Relaxed structures from a DFT study of an O vacancy near the interface of amorphous Al2O3 on bixbyite In2O3(001)

They can include metastable forms and reference structures, such as a clean host or a free molecule. Learned potentials proposed many of the starting structures, and made any amorphous part.

A periodic cell (Al44In48O137), relaxed in r2SCAN:
229
Lattice="10.1571 0 0 0 10.1571 0 0 0 26.5713" pbc="T T T"
O 1.773 4.288 0.13
O 6.457 3.832 0.268
O 3.827 9.316 0.364
In 2.626 7.64 0.919
In 10.146 4.889 0.997
In 5.285 5.353 1.149
In 7.581 7.624 1.149
In 0.184 9.741 1.061
In 7.854 2.571 1.175
In 2.679 2.704 1.216
In 5.236 0.414 1.295
O 9.293 1.149 2.111
O 1.159 6.323 2.087
O 4.152 3.952 2.206
O 6.304 8.996 2.161
O 3.962 6.697 2.307
O 1.685 9.069 2.404
O 8.746 4.066 2.478
O 9.052 8.555 2.452
O 3.626 1.248 2.554
O 6.471 1.614 2.646
O 6.736 6.223 2.555
O 1.364 3.542 2.663
In 7.814 0.022 3.343
In 2.631 5.158 3.295
In 0.469 7.669 3.628
In 4.893 2.616 3.744
In 9.97 2.613 3.683
In 5.49 7.649 3.663
In 2.634 0.077 3.99
In 7.772 5.156 4.055
O 3.992 8.654 4.747
O 1.336 1.645 4.841
O 6.424 3.608 4.825
O 9.094 6.749 4.805
O 8.73 1.206 4.873
O 3.646 4.083 4.905
O 1.719 6.293 4.86
O 6.774 9.116 4.868
O 1.228 9.045 5.205
O 4.081 1.276 5.276
O 9.197 3.974 5.262
O 6.311 6.378 5.267
In 0.145 0.446 6.226
In 7.765 2.642 6.226
In 2.68 2.655 6.222
In 5.208 4.843 6.238
In 0.147 5.537 6.218
In 2.662 7.725 6.205
In 7.745 7.726 6.215
In 5.222 9.916 6.197
O 6.323 1.32 7.187
O 1.267 4.012 7.209
O 4.092 6.399 7.201
O 9.172 9.08 7.183
O 3.631 9.168 7.538
O 1.708 1.248 7.588
O 6.8 4.088 7.564
O 8.735 6.326 7.561
O 1.332 6.78 7.645
O 6.407 8.716 7.632
O 9.11 1.694 7.65
O 4.017 3.624 7.678
In 7.743 0.136 8.404
In 2.685 5.217 8.435
In 4.856 7.77 8.747
In 0.493 2.681 8.763
In 5.579 2.686 8.778
In 9.955 7.765 8.759
In 2.688 0.154 9.101
In 7.764 5.234 9.094
O 6.421 6.825 9.846
O 6.804 1.278 9.949
O 4.018 1.734 9.94
O 9.126 3.665 9.878
O 1.331 8.752 9.884
O 8.729 9.208 9.942
O 1.713 4.123 9.991
O 3.634 6.373 9.974
O 6.369 4.065 10.318
O 9.195 6.433 10.338
O 4.098 9.153 10.316
O 1.263 1.364 10.361
In 5.202 0.542 11.323
In 2.682 2.695 11.348
In 7.8 2.725 11.281
In 0.152 4.892 11.306
In 5.265 5.626 11.292
In 2.688 7.829 11.296
In 7.737 7.8 11.285
In 0.125 10.002 11.299
O 4.14 4.062 12.179
O 6.293 9.154 12.234
O 1.242 6.45 12.347
O 9.201 1.397 12.378
O 6.432 1.84 12.63
O 6.816 6.39 12.626
O 8.771 4.144 12.668
O 4.042 6.912 12.694
O 9.108 8.783 12.653
O 1.697 9.214 12.657
O 1.381 3.679 12.773
O 3.635 1.346 12.856
In 7.695 0.172 13.412
In 2.747 5.306 13.393
In 4.947 2.802 13.836
In 0.427 7.77 13.813
In 9.998 2.782 13.939
In 5.514 7.804 13.938
In 7.907 5.364 14.176
In 2.555 0.123 14.265
O 3.916 4.366 14.835
O 8.946 7.033 14.913
O 6.984 9.031 14.869
O 4.161 9.139 15.027
O 1.095 1.491 15.099
O 6.753 3.643 15.073
O 8.7 1.188 15.196
O 5.811 1.343 15.198
O 2.151 6.368 15.236
O 6.133 6.229 15.277
O 9.393 4.223 15.401
O 1.128 8.984 15.431
Al 7.28 2.074 15.786
Al 8.004 8.15 15.93
Al 0 0.25 16.091
Al 4.762 0.274 16.081
Al 6.015 4.789 16.232
O 3.356 1.293 16.347
Al 3.124 5.042 16.294
O 1.673 3.983 16.461
Al 1.769 7.427 16.656
Al 1.915 2.199 16.77
Al 0.117 4.861 16.781
O 9.15 9.123 16.903
O 4.654 4.153 17.167
O 0.236 6.593 17.244
O 7.031 7.722 17.332
O 7.481 4.953 17.365
O 0.604 1.189 17.531
O 5.64 10.072 17.533
O 7.367 2.161 17.556
O 3.078 6.323 17.58
O 1.482 8.652 17.98
Al 9.887 8.17 18.309
Al 8.036 3.59 18.417
O 9.819 4.072 18.429
Al 7.454 6.395 18.357
Al 5.866 8.513 18.465
O 2.411 2.906 18.572
Al 4.144 3.297 18.611
Al 6.546 0.951 18.707
O 4.194 8.293 18.967
O 5.935 6.553 19.201
Al 0.738 0.772 19.253
Al 3.816 6.481 19.295
Al 2.587 8.825 19.333
O 5.017 1.91 19.409
O 8.784 7.021 19.37
Al 1.116 3.669 19.564
O 6.843 9.509 19.551
O 9.757 9.567 19.588
O 6.893 3.966 19.688
O 4.18 4.644 19.724
O 2.427 0.373 19.758
O 7.744 1.536 20.057
O 2.161 7.281 20.072
O 0.282 2.217 20.21
Al 5.898 5.338 20.581
Al 8.248 9.872 20.622
Al 3.9 1.067 20.806
O 1.861 4.755 20.831
Al 6.43 2.623 20.899
O 4.387 6.401 21.181
Al 8.522 6.862 21.178
Al 9.153 2.272 21.516
Al 1.595 6.441 21.495
O 3.041 2.515 21.619
Al 3.619 4.326 21.584
O 7.269 5.769 21.628
O 5.502 1.276 21.728
O 7.946 8.443 21.729
O 3.695 9.541 21.686
O 5.423 3.984 21.77
O 10.011 6.209 21.898
O 9.114 0.563 22.002
O 7.7 3.007 22.103
Al 4.261 7.836 22.206
O 0.113 3.363 22.494
O 2.474 7.423 22.747
Al 1.675 2.528 22.786
O 1.426 0.753 22.866
Al 6.83 4.219 23.104
Al 6.812 8.355 23.184
Al 2.897 9.991 23.189
O 3.236 4.792 23.309
Al 9.833 4.97 23.27
Al 10.058 10.125 23.36
Al 5.657 1.187 23.472
O 0.106 8.472 23.896
O 6.858 10.061 23.937
O 4.038 0.836 24.098
O 8.303 4.782 24.08
O 5.99 5.508 24.056
O 6.07 2.745 24.175
O 0.858 5.72 24.358
O 7.852 7.504 24.354
O 1.628 2.929 24.508
Al 4.355 5.628 24.512
Al 1.749 7.563 24.486
O 9.453 0.969 24.741
O 2.515 9.199 24.66
Al 2.217 4.625 25.028
Al 7.367 5.97 25.168
O 3.069 6.567 25.343
Al 7.866 0.308 25.364
Al 9.398 7.784 25.358
Al 0.424 2.143 25.584
O 4.132 4.312 25.677
Al 3.197 0.323 25.759
Al 5.333 2.985 25.768
O 0.873 7.959 26.254
O 8.605 9.141 26.316
O 8.829 6.322 26.408
O 6.193 6.674 26.394
O 1.544 1.045 26.515
O 6.827 1.14 26.465
O 4.175 1.779 26.481
O 9.489 3.106 26.509

A periodic cell (Al44In48O137, charge +2), relaxed in HSE06:
229
Lattice="10.1571 0 0 0 10.1571 0 0 0 26.5713" pbc="T T T"
O 9.489 3.313 0.033
O 8.82 6.432 0.032
O 1.583 1.279 0.112
O 1.773 4.205 0.155
O 6.35 3.916 0.281
O 3.84 9.434 0.376
In 2.695 7.79 1.105
In 7.847 2.707 1.219
In 0.07 4.939 1.198
In 0.23 9.998 1.209
In 5.299 0.523 1.265
In 7.681 7.777 1.259
In 2.715 2.72 1.368
In 5.449 5.388 1.472
O 1.243 6.432 2.145
O 9.29 1.32 2.199
O 6.329 9.08 2.158
O 4.161 4.013 2.285
O 4.046 6.764 2.424
O 1.708 9.184 2.449
O 9.109 8.721 2.55
O 3.692 1.287 2.6
O 8.718 4.161 2.562
O 6.859 6.375 2.625
O 6.477 1.703 2.661
O 1.353 3.674 2.724
In 7.813 0.148 3.413
In 2.671 5.235 3.412
In 0.484 7.757 3.712
In 4.923 2.649 3.834
In 9.978 2.706 3.783
In 5.539 7.775 3.754
In 2.675 0.15 4.077
In 7.802 5.229 4.173
O 9.116 6.814 4.848
O 4.001 8.722 4.797
O 8.746 1.282 4.929
O 1.357 1.703 4.862
O 6.444 3.674 4.859
O 1.72 6.366 4.908
O 6.784 9.191 4.897
O 3.667 4.119 4.953
O 1.255 9.111 5.239
O 4.096 1.327 5.328
O 9.207 4.035 5.33
O 6.322 6.437 5.296
In 0.153 0.489 6.271
In 2.686 2.697 6.285
In 7.771 2.69 6.294
In 5.218 4.894 6.295
In 0.159 5.589 6.286
In 2.67 7.773 6.267
In 7.757 7.781 6.269
In 5.223 9.963 6.272
O 6.335 1.357 7.213
O 1.271 4.042 7.229
O 4.086 6.433 7.219
O 9.183 9.113 7.204
O 1.711 1.27 7.605
O 6.79 4.119 7.582
O 8.727 6.354 7.579
O 3.637 9.198 7.57
O 9.115 1.711 7.675
O 4.024 3.66 7.705
O 1.333 6.811 7.676
O 6.405 8.751 7.655
In 7.753 0.159 8.438
In 2.678 5.232 8.465
In 0.492 2.691 8.79
In 5.56 2.693 8.807
In 4.857 7.783 8.779
In 9.942 7.776 8.795
In 2.666 0.151 9.132
In 7.758 5.239 9.114
O 6.406 6.811 9.841
O 4.006 1.71 9.937
O 9.101 3.654 9.866
O 1.32 8.754 9.901
O 6.779 1.272 9.956
O 1.702 4.107 9.991
O 3.631 6.372 9.972
O 8.717 9.201 9.952
O 6.357 4.053 10.311
O 9.173 6.426 10.336
O 4.075 9.136 10.328
O 1.24 1.345 10.37
In 5.187 0.513 11.327
In 2.668 2.659 11.343
In 7.768 2.7 11.279
In 0.119 4.864 11.29
In 5.238 5.592 11.277
In 2.67 7.807 11.3
In 7.714 7.782 11.282
In 0.11 9.981 11.319
O 4.128 4.011 12.16
O 6.276 9.12 12.23
O 1.222 6.413 12.288
O 9.155 1.351 12.375
O 6.413 1.792 12.637
O 8.729 4.109 12.612
O 6.778 6.359 12.592
O 9.083 8.756 12.648
O 1.343 3.629 12.738
O 4.011 6.854 12.676
O 1.662 9.158 12.677
O 3.615 1.282 12.836
In 2.719 5.244 13.317
In 7.658 0.114 13.424
In 4.909 2.702 13.837
In 0.383 7.692 13.769
In 9.967 2.711 13.872
In 5.501 7.736 13.907
In 7.83 5.297 14.119
In 2.572 0.034 14.261
O 3.818 4.237 14.792
O 8.883 6.971 14.841
O 6.948 8.964 14.885
O 1.047 1.389 15.041
O 4.145 8.994 14.997
O 6.663 3.56 15.08
O 1.967 6.209 15.123
O 8.661 1.126 15.206
O 5.786 1.215 15.204
O 6.084 6.15 15.229
O 9.304 4.152 15.258
O 1.114 8.86 15.453
Al 7.223 1.996 15.771
Al 7.98 8.062 15.917
Al 4.78 0.089 16.072
Al 10.12 0.183 16.053
O 3.334 1.113 16.183
Al 5.938 4.74 16.212
Al 2.99 4.908 16.184
O 1.558 3.856 16.463
Al 1.627 7.327 16.526
Al 10.154 4.798 16.616
Al 1.937 2.048 16.655
O 9.14 9.054 16.883
O 0.095 6.512 17.124
O 4.568 4.132 17.164
O 7.359 4.891 17.364
O 2.908 6.228 17.383
O 7.049 7.627 17.354
O 0.666 1.052 17.491
O 7.23 2.055 17.547
O 5.484 9.89 17.642
O 1.502 8.364 18.089
O 9.637 3.888 18.151
Al 9.87 8.133 18.286
O 2.479 2.712 18.423
Al 7.899 3.492 18.361
Al 7.587 6.322 18.353
Al 4.15 3.249 18.622
Al 5.891 8.316 18.602
Al 6.472 0.847 18.713
Al 1.008 3.544 19.035
O 4.16 7.886 19.027
Al 3.226 6.152 19.096
Al 0.816 0.728 19.229
Al 2.669 8.757 19.314
O 5.039 1.876 19.431
O 8.956 6.925 19.362
O 6.317 6.667 19.478
O 9.803 9.558 19.535
O 1.585 5.097 19.614
O 6.874 9.469 19.578
O 2.489 0.277 19.737
O 6.911 3.953 19.729
O 4.147 4.692 19.721
O 7.793 1.512 20.053
O 0.337 2.24 20.076
O 2.359 7.29 20.514
Al 8.349 9.911 20.564
Al 6.052 5.424 20.694
Al 4.006 1.053 20.839
Al 6.543 2.598 20.954
Al 8.593 6.787 21.126
Al 1.441 5.854 21.176
Al 9.268 2.307 21.461
O 3.242 2.593 21.507
Al 3.897 4.358 21.529
O 4.62 6.247 21.584
O 8.164 8.421 21.65
O 3.876 9.502 21.606
Al 3.719 7.702 21.699
O 5.612 1.254 21.781
O 5.575 3.967 21.823
O 7.446 5.679 21.764
O 10.067 6.147 21.926
O 9.296 0.604 22.013
O 7.818 2.983 22.144
O 2.38 4.818 22.269
O 0.199 3.416 22.402
Al 1.862 2.788 22.66
O 1.727 0.931 22.8
Al 7.013 4.293 23.104
O 2.788 7.927 23.151
Al 3.008 9.803 23.229
Al 8.158 8.747 23.348
Al 10.047 4.978 23.353
Al 0.201 0.342 23.461
Al 5.831 1.114 23.517
O 9.871 8.87 23.916
O 7.227 10.149 23.978
O 4.291 0.49 24.171
O 6.141 2.712 24.199
O 8.509 4.792 24.17
O 6.152 5.523 24.157
O 1.724 3.163 24.438
O 1.085 5.877 24.42
O 8.014 7.491 24.526
Al 1.994 7.678 24.741
O 9.66 1.285 24.832
O 2.143 9.566 24.788
Al 2.328 4.758 25.173
Al 7.557 5.942 25.239
Al 4.867 6.033 25.203
O 4.096 4.422 25.291
Al 8.118 0.538 25.448
Al 9.501 7.892 25.536
O 3.292 6.756 25.604
Al 0.589 2.489 25.712
Al 5.292 3.112 25.671
Al 3.211 0.45 25.778
O 0.97 7.914 26.247
O 4.185 1.913 26.439
O 6.083 6.609 26.402
O 8.779 9.311 26.429
O 6.961 1.21 26.534

A periodic cell (Al44In48O137, charge +2), relaxed in HSE06:
229
Lattice="10.1571 0 0 0 10.1571 0 0 0 26.5713" pbc="T T T"
O 8.817 6.409 0.028
O 9.581 3.249 0.062
O 1.915 4.376 0.243
O 6.387 3.878 0.275
O 3.851 9.361 0.376
In 2.631 7.759 1.057
In 7.867 2.683 1.21
In 0.101 4.92 1.176
In 0.211 9.982 1.209
In 5.279 0.49 1.298
In 2.731 2.738 1.313
In 7.694 7.746 1.262
In 5.432 5.361 1.427
O 1.204 6.445 2.149
O 6.332 9.049 2.148
O 9.287 1.303 2.192
O 4.181 3.992 2.291
O 4.015 6.745 2.367
O 1.694 9.177 2.425
O 8.73 4.147 2.545
O 3.662 1.282 2.588
O 6.834 6.347 2.601
O 9.099 8.713 2.552
O 6.475 1.679 2.665
O 1.363 3.646 2.709
In 7.806 0.134 3.418
In 2.667 5.225 3.386
In 0.476 7.751 3.715
In 5.518 7.752 3.728
In 4.917 2.641 3.827
In 9.98 2.703 3.775
In 2.662 0.146 4.063
In 7.796 5.216 4.151
O 9.103 6.806 4.84
O 3.99 8.711 4.774
O 8.743 1.278 4.921
O 1.349 1.698 4.863
O 6.441 3.665 4.852
O 3.66 4.117 4.946
O 1.719 6.355 4.896
O 6.768 9.177 4.886
O 1.25 9.108 5.229
O 4.088 1.32 5.317
O 9.203 4.032 5.319
O 6.313 6.428 5.276
In 0.149 0.49 6.268
In 2.682 2.698 6.276
In 7.767 2.69 6.286
In 5.212 4.891 6.283
In 0.153 5.587 6.277
In 2.667 7.768 6.253
In 7.746 7.774 6.258
In 5.217 9.959 6.258
O 6.329 1.357 7.202
O 1.268 4.045 7.227
O 4.085 6.434 7.213
O 9.174 9.113 7.191
O 1.707 1.275 7.601
O 6.787 4.123 7.576
O 8.724 6.357 7.574
O 6.399 8.751 7.646
O 3.631 9.199 7.556
O 9.111 1.716 7.67
O 4.019 3.663 7.699
O 1.328 6.814 7.665
In 7.744 0.164 8.425
In 2.676 5.239 8.46
In 0.488 2.702 8.785
In 5.56 2.701 8.801
In 4.85 7.789 8.771
In 9.94 7.784 8.784
In 2.666 0.162 9.123
In 7.758 5.247 9.111
O 6.403 6.821 9.835
O 6.78 1.285 9.948
O 4.003 1.725 9.935
O 9.104 3.67 9.867
O 1.316 8.764 9.891
O 8.713 9.212 9.938
O 1.698 4.125 9.991
O 3.625 6.384 9.97
O 6.356 4.066 10.308
O 9.176 6.44 10.336
O 4.073 9.15 10.318
O 1.242 1.364 10.361
In 5.185 0.529 11.318
In 2.668 2.679 11.341
In 7.771 2.717 11.276
In 0.125 4.885 11.296
In 5.24 5.608 11.278
In 2.668 7.823 11.297
In 7.704 7.797 11.271
In 0.103 10.005 11.297
O 4.128 4.032 12.161
O 6.268 9.137 12.223
O 1.224 6.431 12.323
O 9.159 1.373 12.368
O 6.413 1.81 12.626
O 8.738 4.127 12.618
O 6.782 6.374 12.595
O 9.068 8.784 12.624
O 1.355 3.654 12.747
O 4.017 6.877 12.671
O 1.658 9.191 12.654
O 3.616 1.304 12.834
In 2.739 5.265 13.342
In 7.652 0.136 13.414
In 0.354 7.744 13.74
In 4.915 2.727 13.829
In 9.975 2.731 13.874
In 5.499 7.755 13.913
In 7.843 5.318 14.128
In 2.57 0.057 14.251
O 3.87 4.272 14.806
O 8.898 6.988 14.853
O 6.955 8.978 14.871
O 1.056 1.406 15.04
O 4.141 9.033 15.005
O 6.679 3.584 15.065
O 8.667 1.137 15.193
O 5.789 1.242 15.19
O 6.098 6.177 15.243
O 2.128 6.261 15.176
O 9.318 4.165 15.277
O 1.104 8.876 15.409
Al 7.234 2.019 15.751
Al 7.968 8.078 15.923
Al 10.123 0.192 16.046
Al 4.781 0.132 16.076
O 3.34 1.16 16.233
Al 5.945 4.75 16.208
Al 3.038 4.944 16.217
O 1.588 3.892 16.415
Al 1.648 7.357 16.508
Al 0.016 4.784 16.648
Al 1.919 2.09 16.661
O 9.154 9.053 16.875
O 0.153 6.509 17.136
O 4.576 4.14 17.173
O 7.381 4.901 17.354
O 7.043 7.656 17.363
O 0.655 1.071 17.483
O 7.238 2.083 17.521
O 2.894 6.224 17.524
O 5.528 9.906 17.613
O 1.536 8.455 17.981
O 9.656 3.891 18.193
Al 9.892 8.123 18.269
O 2.415 2.778 18.444
Al 7.9 3.502 18.371
Al 7.553 6.334 18.35
Al 4.129 3.22 18.602
Al 6.506 0.868 18.68
Al 5.929 8.372 18.666
Al 0.827 0.719 19.211
Al 0.956 3.541 19.195
Al 2.829 5.837 19.208
Al 2.705 8.776 19.211
O 8.944 6.921 19.339
O 5.028 1.857 19.4
O 6.256 6.668 19.442
O 4.351 8.364 19.512
O 6.974 9.513 19.535
O 9.847 9.532 19.529
O 2.485 0.278 19.74
O 6.857 3.971 19.7
O 4.034 4.599 19.742
O 7.813 1.569 20.005
O 1.46 5.015 19.973
O 0.321 2.179 20.116
O 2.349 7.262 20.278
Al 8.389 9.902 20.54
Al 6.023 5.447 20.694
Al 3.999 1.022 20.791
Al 6.529 2.606 20.913
Al 8.644 6.752 21.115
Al 9.239 2.312 21.447
Al 3.768 7.774 21.409
O 3.218 2.512 21.547
Al 3.875 4.287 21.548
O 4.565 6.229 21.534
O 8.186 8.399 21.622
O 5.624 1.228 21.734
O 7.452 5.668 21.725
Al 1.627 6.147 21.66
O 5.562 3.95 21.811
O 3.793 9.549 21.77
O 9.236 0.603 21.975
O 10.061 6.153 22.011
O 7.791 2.973 22.12
O 0.154 3.385 22.444
O 2.441 4.701 22.465
Al 1.848 2.871 22.719
O 2.414 7.439 22.724
O 1.629 1.012 22.935
Al 6.984 4.251 23.102
Al 3.016 10.095 23.217
Al 8.143 8.693 23.324
Al 0.079 0.36 23.407
Al 9.958 4.933 23.369
Al 5.858 1.142 23.473
O 9.861 8.884 23.9
O 7.186 10.092 23.96
O 6.148 5.526 24.081
O 4.274 0.712 24.187
O 6.203 2.709 24.195
O 8.448 4.719 24.203
O 0.977 5.814 24.437
O 1.69 3.165 24.519
O 8.043 7.441 24.504
Al 1.976 7.533 24.508
O 2.438 9.297 24.626
O 9.566 1.252 24.807
Al 4.859 5.931 25.128
Al 2.354 4.774 25.171
Al 7.526 5.915 25.227
O 4.136 4.314 25.311
O 3.262 6.606 25.349
Al 8.063 0.464 25.447
Al 9.529 7.843 25.513
Al 0.549 2.373 25.647
Al 5.33 3.024 25.688
Al 3.241 0.368 25.777
O 1.027 7.893 26.134
O 6.049 6.553 26.347
O 8.783 9.262 26.418
O 6.94 1.182 26.531
O 4.205 1.851 26.494
O 1.6 1.172 26.563

A periodic cell (Al44In48O137, charge +1, net moment 1 μB), relaxed in HSE06:
229
Lattice="10.1571 0 0 0 10.1571 0 0 0 26.5713" pbc="T T T"
O 6.36 3.876 0.273
O 1.894 4.422 0.251
O 3.843 9.387 0.401
In 2.632 7.721 1.016
In 0.059 4.905 1.1
In 0.209 9.83 1.11
In 7.852 2.64 1.158
In 7.654 7.735 1.207
In 5.258 0.497 1.303
In 2.679 2.744 1.278
In 5.394 5.354 1.397
O 9.291 1.225 2.124
O 1.17 6.396 2.15
O 6.316 9.041 2.146
O 4.151 3.986 2.281
O 4.001 6.736 2.367
O 1.695 9.135 2.445
O 8.72 4.113 2.494
O 9.081 8.653 2.511
O 3.639 1.293 2.585
O 6.82 6.327 2.567
O 6.475 1.669 2.656
O 1.343 3.608 2.698
In 7.817 0.101 3.369
In 2.633 5.204 3.357
In 9.965 2.651 3.718
In 0.478 7.733 3.687
In 5.513 7.738 3.706
In 4.901 2.637 3.801
In 2.649 0.128 4.035
In 7.8 5.2 4.105
O 6.436 3.657 4.834
O 9.104 6.788 4.827
O 3.998 8.704 4.775
O 8.74 1.255 4.891
O 1.342 1.683 4.858
O 3.651 4.112 4.939
O 1.721 6.34 4.895
O 6.779 9.165 4.872
O 1.248 9.09 5.234
O 4.087 1.311 5.307
O 9.206 4.014 5.281
O 6.319 6.416 5.255
In 2.672 7.76 6.24
In 7.752 7.763 6.235
In 5.225 9.951 6.234
In 0.153 0.482 6.25
In 2.682 2.688 6.257
In 7.772 2.68 6.253
In 5.215 4.882 6.26
In 0.156 5.57 6.253
O 6.338 1.35 7.19
O 1.271 4.039 7.225
O 4.097 6.428 7.21
O 9.178 9.108 7.186
O 1.714 1.271 7.601
O 6.8 4.117 7.565
O 8.736 6.353 7.566
O 6.409 8.744 7.634
O 3.642 9.192 7.556
O 9.119 1.716 7.653
O 4.026 3.656 7.691
O 1.337 6.803 7.661
In 7.754 0.159 8.411
In 2.688 5.237 8.45
In 0.499 2.698 8.777
In 5.578 2.703 8.786
In 4.864 7.787 8.762
In 9.956 7.783 8.771
In 2.685 0.164 9.117
In 7.773 5.246 9.1
O 6.423 6.826 9.836
O 6.802 1.291 9.935
O 4.022 1.733 9.937
O 9.126 3.676 9.868
O 1.334 8.762 9.892
O 8.733 9.214 9.934
O 1.716 4.129 9.994
O 3.641 6.386 9.971
O 6.375 4.071 10.306
O 9.202 6.44 10.333
O 4.092 9.156 10.319
O 1.263 1.369 10.363
In 5.207 0.538 11.314
In 2.688 2.692 11.346
In 7.799 2.724 11.27
In 0.157 4.896 11.303
In 5.262 5.618 11.279
In 2.689 7.828 11.3
In 7.736 7.799 11.273
In 0.126 10.005 11.296
O 4.143 4.053 12.173
O 6.301 9.149 12.213
O 9.19 1.385 12.367
O 1.252 6.441 12.353
O 6.434 1.823 12.608
O 8.779 4.131 12.629
O 6.814 6.377 12.596
O 9.104 8.786 12.632
O 4.04 6.892 12.68
O 1.688 9.204 12.657
O 3.635 1.331 12.844
O 1.39 3.67 12.768
In 7.685 0.153 13.405
In 2.761 5.289 13.391
In 4.947 2.767 13.814
In 0.406 7.768 13.78
In 10.008 2.742 13.897
In 5.527 7.772 13.906
In 7.902 5.328 14.135
In 2.573 0.084 14.26
O 3.97 4.366 14.827
O 8.944 6.995 14.856
O 6.985 8.99 14.85
O 6.745 3.601 15.035
O 4.181 9.092 14.979
O 1.074 1.421 15.066
O 8.691 1.141 15.185
O 5.82 1.303 15.169
O 6.171 6.21 15.25
O 2.156 6.281 15.248
O 9.374 4.17 15.321
O 1.14 8.904 15.438
Al 7.278 2.039 15.764
Al 7.99 8.077 15.896
Al 4.791 0.21 16.037
Al 10.146 0.187 16.066
Al 5.969 4.747 16.16
O 3.356 1.212 16.254
Al 3.107 4.979 16.284
O 1.66 3.906 16.417
Al 1.713 7.335 16.633
Al 1.919 2.11 16.716
Al 0.092 4.788 16.696
O 9.142 9.055 16.869
O 4.638 4.099 17.138
O 0.179 6.506 17.192
O 7.421 4.894 17.331
O 7.046 7.671 17.335
O 0.634 1.083 17.506
O 7.331 2.105 17.538
O 5.63 10.021 17.52
O 3.063 6.257 17.595
O 1.441 8.474 18.025
O 9.758 3.958 18.282
Al 7.448 6.32 18.335
Al 9.828 8.113 18.289
Al 7.991 3.537 18.369
Al 5.887 8.482 18.448
O 2.418 2.776 18.477
Al 4.134 3.208 18.552
Al 6.537 0.901 18.703
O 4.209 8.229 18.963
Al 0.741 0.728 19.246
Al 3.93 6.382 19.217
O 5.926 6.482 19.181
Al 2.58 8.751 19.283
O 5.007 1.845 19.381
Al 1.054 3.588 19.355
O 8.778 6.942 19.368
O 6.853 9.46 19.549
O 9.747 9.529 19.555
O 2.432 0.283 19.736
O 6.924 3.936 19.701
O 4.225 4.565 19.663
O 7.716 1.485 20.056
O 0.252 2.194 20.155
O 1.765 4.796 20.368
O 2.349 7.383 20.393
Al 5.938 5.305 20.604
Al 8.283 9.873 20.604
Al 3.901 1.039 20.762
Al 6.459 2.591 20.907
O 4.44 6.338 21.177
Al 8.584 6.794 21.183
Al 3.615 4.22 21.374
O 3.057 2.469 21.505
Al 9.207 2.296 21.551
Al 1.629 6.067 21.642
O 5.5 1.259 21.731
O 7.296 5.74 21.652
Al 3.619 7.775 21.733
O 8.037 8.413 21.711
O 5.407 3.965 21.773
O 3.683 9.559 21.764
O 9.181 0.567 21.999
O 10.024 6.12 21.978
O 7.704 2.991 22.12
O 0.095 3.394 22.532
O 2.519 4.655 22.732
Al 1.786 2.85 22.815
O 2.371 7.301 22.853
O 1.5 0.964 22.983
Al 6.822 4.272 23.091
Al 2.953 0.011 23.243
Al 7.032 8.442 23.192
Al 10.153 0.096 23.396
Al 9.861 4.965 23.393
Al 5.726 1.239 23.469
O 6.943 10.115 23.941
O 5.991 5.618 24.027
O 0.126 8.594 23.97
O 8.294 4.79 24.133
O 4.137 0.903 24.171
O 6.106 2.8 24.183
O 7.91 7.542 24.414
O 0.81 5.818 24.536
Al 1.753 7.657 24.537
O 1.629 3.1 24.596
O 2.561 9.277 24.657
O 9.479 1.059 24.781
Al 2.262 4.78 25.131
Al 4.712 6.03 25.121
Al 7.405 5.994 25.16
Al 7.92 0.372 25.393
O 4.073 4.39 25.377
O 3.092 6.673 25.432
Al 9.445 7.84 25.412
Al 0.456 2.227 25.599
Al 5.25 3.087 25.698
Al 3.215 0.39 25.799
O 5.962 6.589 26.322
O 0.894 8.045 26.323
O 8.629 9.196 26.359
O 1.562 1.119 26.549
O 6.874 1.17 26.5
O 4.168 1.882 26.51
O 8.733 6.405 26.489
O 9.54 3.196 26.559
